HZO (HfZrO4) [#2], indium at the hafnium position (InHf), an ordered alloy | r²SCAN (remark: this charge state isn't settled) | net atomic charge of In from Bader analysis, defect charge state +3: 2.04 e